Within DFT (PBEsol), trigonal WMoGe in No. 156 (remark: doubtful: the cell is unstable against strain in DFT) is found to have an elastic constant C11 of 231.3 GPa, an elastic constant C12 of 233.2 GPa, an elastic constant C13 of 193.3 GPa, an elastic constant C33 of 363.9 GPa and an elastic constant C44 of 61.28 GPa. Within DFT (PBE), rock-salt titanium(IV) carbide ((001) biaxial strain, ε = -0.8%) is found to have a density of states within about 0.2 eV of the Fermi level of 0.146 states/eV per atom.